Computed values

LiMgAuSn in F-43m
functional: WC
enthalpy of formation: -0.45 eV atom⁻¹

MnGe$_3$SSe$_3$ in R3m
functional: SevenNet-0 (machine-learned potential)
remark: doubtful: it relaxed to a cell whose proportions differ from the given one's by over 8%
single-crystal elastic constant C11: 46.08 GPa
single-crystal elastic constant C12: 39.46 GPa
single-crystal elastic constant C13: 24.07 GPa
single-crystal elastic constant C33: 30.22 GPa
single-crystal elastic constant C44: -57.06 GPa

CrTiNbN3 in P3m1, -3% biaxial strain in the (0001) plane, other dimensions held
functional: PBEsol
DOS within ~0.2 eV of E$_F$: 0.455 states/eV per atom
electron spin polarization in an energy window around E$_F$: 7.04 %
largest single-site spin moment (m$_{max}$): 2.068 μB
E$_{strain}$: 41.21 meV/atom
mean in-plane stress σ$_∥$ (positive = tensile): -24.38 GPa

carbon (C) in Fmmm, strained +3% in shear between [010] and [001]
functional: rVV10
lowest optical phonon frequency at Γ (imaginary shown as negative): 861.6 1/cm

Ga$_2$Cd$_3$Pt$_3$ in Pmm2
functional: rev-vdW-DF2
DOS within ~0.2 eV of E$_F$: 0.335 states/eV per atom

beta-Zr$_2$N$_2$S
functional: PBEsol
lowest optical phonon frequency at Γ (imaginary shown as negative): 73.78 1/cm
relative permittivity ε$_r$ (electronic contribution, averaged over directions): 9.754
n$_{avg}$ (long-wavelength limit, mean over directions): 3.123

Ga$_4$PAs$_3$ in R3m
functional: GFN1-xTB (tight binding)
remark: without LO-TO splitting
highest optical phonon frequency at Γ: 316 1/cm

K2TaNbO6 in P4/mmm
functional: r²SCAN+D3(BJ)-ATM
calculated minimum direct energy gap: 2.416 eV